Calculated properties

formula	space group	system	functional	remark	result
hexagonal InRhU	No. 189	ε_biax = +1.5% in the (0001) plane	r2SCAN	-	near-Fermi-level density of states (DOS, window half-width ≈ 0.2 eV) 1.193 states/eV per atom; spin polarization around the Fermi energy 40.98 %; maximum site-projected spin moment 2.270 μB
trigonal Co5Si	No. 164	-	mBEEF	-	near-Fermi-level density of states (DOS, window half-width ≈ 0.2 eV) 0.748 states/eV per atom; spin polarization around the Fermi energy -55.98 %; maximum site-projected spin moment 1.981 μB
orthorhombic Zn3Ag5	No. 38	-	r2SCAN	-	near-Fermi-level density of states (DOS, window half-width ≈ 0.2 eV) 0.260 states/eV per atom
rhombohedral GeSi7C2	No. 160	ε_biax = -1.5% in the (11-20) plane	GFN1-xTB (tight binding)	-	near-Fermi-level density of states (DOS, window half-width ≈ 0.2 eV) 0.070 states/eV per atom
tetragonal Ag4Pd4Mg	No. 139	+3% (110) biaxial strain, out-of-plane dimension fixed	PBEsol	-	near-Fermi-level density of states (DOS, window half-width ≈ 0.2 eV) 0.365 states/eV per atom; strain energy per atom 23.38 meV per atom; average in-plane stress (tensile positive) 7.394 GPa
trigonal Mo4Nb5	No. 164	-	LDA	-	near-Fermi-level density of states (DOS, window half-width ≈ 0.2 eV) 0.627 states/eV per atom
MnIr2Zn	P4/mmm	-	PBEsol+SOC	not the ground state	near-Fermi-level density of states (DOS, window half-width ≈ 0.2 eV) 0.798 states/eV per atom; maximum site-projected spin moment 0.788 μB; maximum magnitude of the site-projected orbital moment 0.029 μB
tetragonal RhLa3Te2	No. 139	in the La3RhSe2 lattice	PBEsol	-	near-Fermi-level density of states (DOS, window half-width ≈ 0.2 eV) 0.891 states/eV per atom
BaAl4	I4/mmm	+1.5% biaxial strain in the (001) plane, other dimensions held	LDA	-	near-Fermi-level density of states (DOS, window half-width ≈ 0.2 eV) 0.305 states/eV per atom
cubic NiW3	No. 223	-	LDA	-	near-Fermi-level density of states (DOS, window half-width ≈ 0.2 eV) 1.047 states/eV per atom
tetragonal CrV8	No. 139	-	r2SCAN	-	near-Fermi-level density of states (DOS, window half-width ≈ 0.2 eV) 1.541 states/eV per atom
tetragonal CuPt5Si	No. 123	in the Pt5AgSi lattice	HISS+SOC	-	near-Fermi-level density of states (DOS, window half-width ≈ 0.2 eV) 0.508 states/eV per atom
trigonal In2Ni2LaMg	No. 164	-	MVS	-	near-Fermi-level density of states (DOS, window half-width ≈ 0.2 eV) 0.773 states/eV per atom
orthorhombic PtTi5	No. 65	+2% uniaxial strain parallel to [010]	v2-sregTM	-	near-Fermi-level density of states (DOS, window half-width ≈ 0.2 eV) 1.190 states/eV per atom
hexagonal titanium monosulfide	No. 187	under an applied pressure of 8 GPa	GFN1-xTB (tight binding)	-	near-Fermi-level density of states (DOS, window half-width ≈ 0.2 eV) 1.559 states/eV per atom; average electron speed at the Fermi level 0.695 10⁵ m/s
monoclinic PtLa4PS2	No. 10	-	PBEsol	-	near-Fermi-level density of states (DOS, window half-width ≈ 0.2 eV) 0.627 states/eV per atom
Re4Fe2PdNi3	P4mm	-	LDA	-	near-Fermi-level density of states (DOS, window half-width ≈ 0.2 eV) 1.109 states/eV per atom; spin polarization around the Fermi energy 10.05 %; maximum site-projected spin moment 1.782 μB
BaAgCuAs2	P4/nmm	-	PBEsol	-	near-Fermi-level density of states (DOS, window half-width ≈ 0.2 eV) 0.420 states/eV per atom; G_Hill 37.39 GPa; Young's modulus (Voigt–Reuss–Hill average) 96.51 GPa; elastic stiffness constant C11 112.7 GPa; elastic stiffness constant C12 58.34 GPa; elastic stiffness constant C13 58.00 GPa
tetragonal Ag2PdY3	No. 123	in the Y3PdZn2 lattice	MS-PBEl	-	near-Fermi-level density of states (DOS, window half-width ≈ 0.2 eV) 0.672 states/eV per atom
orthorhombic PtIr7	No. 42	+3% [001] uniaxial strain, lateral dimensions fixed	PBEsol	-	near-Fermi-level density of states (DOS, window half-width ≈ 0.2 eV) 1.344 states/eV per atom; strain energy per atom 22.91 meV per atom; uniaxial normal stress (compression negative) 16.24 GPa
rhombohedral BiSr3O6	No. 148	-	SCAN	-	near-Fermi-level density of states (DOS, window half-width ≈ 0.2 eV) 1.187 states/eV per atom
HfNbSe2Te2	C2/m	+1% biaxial strain in the (100) plane	SOGGA11	-	near-Fermi-level density of states (DOS, window half-width ≈ 0.2 eV) 0.503 states/eV per atom
tetragonal PdCo2FeN	No. 123	-	MGGAC	-	near-Fermi-level density of states (DOS, window half-width ≈ 0.2 eV) 0.527 states/eV per atom; spin polarization around the Fermi energy -76.45 %; maximum site-projected spin moment 3.097 μB
Hf3Cr2C2N3	R3m	-	PBEsol	-	near-Fermi-level density of states (DOS, window half-width ≈ 0.2 eV) 0.416 states/eV per atom; spin polarization around the Fermi energy 26.70 %; maximum site-projected spin moment 2.229 μB
cubic ZnCoRhTa	No. 216	-	r2SCAN	-	near-Fermi-level density of states (DOS, window half-width ≈ 0.2 eV) 0.414 states/eV per atom; average electron speed at the Fermi level 3.081 10⁵ m/s; spin polarization around the Fermi energy 87.47 %; maximum site-projected spin moment 1.277 μB
tetragonal AlAu2Pd2	No. 139	-	HSE03	-	near-Fermi-level density of states (DOS, window half-width ≈ 0.2 eV) 0.270 states/eV per atom
rhombohedral CuScTe2	No. 166	-	LDA	-	near-Fermi-level density of states (DOS, window half-width ≈ 0.2 eV) 0.125 states/eV per atom
tetragonal Ga2Ir2Mg	No. 127	-	SCAN	-	near-Fermi-level density of states (DOS, window half-width ≈ 0.2 eV) 0.237 states/eV per atom
tetragonal LaAl2Si2	No. 123	-	TASK	doubtful	near-Fermi-level density of states (DOS, window half-width ≈ 0.2 eV) 0.411 states/eV per atom
Hg2Pt2Ga	Immm	-	rSCAN	-	near-Fermi-level density of states (DOS, window half-width ≈ 0.2 eV) 0.343 states/eV per atom
AgIn	Pm-3m	-	PBEsol	-	near-Fermi-level density of states (DOS, window half-width ≈ 0.2 eV) 0.392 states/eV per atom; average electron speed at the Fermi level 11.75 10⁵ m/s; relative energy vs. the P4mm polymorph 21.58 meV per atom
orthorhombic niobium ditelluride	No. 42	-	HSE06+D3(BJ)	-	near-Fermi-level density of states (DOS, window half-width ≈ 0.2 eV) 0.665 states/eV per atom; average electron speed at the Fermi level 3.478 10⁵ m/s